Calculated properties

compound; symmetry; case; method; average volume per atom [A^3/atom]
Fe2O2(OH)Cl·H2O; #4; -; DFT (PBE); 14.3
Li4Cr2O7(O2); #1; spin-unpolarized; DFT (PBE); 11.7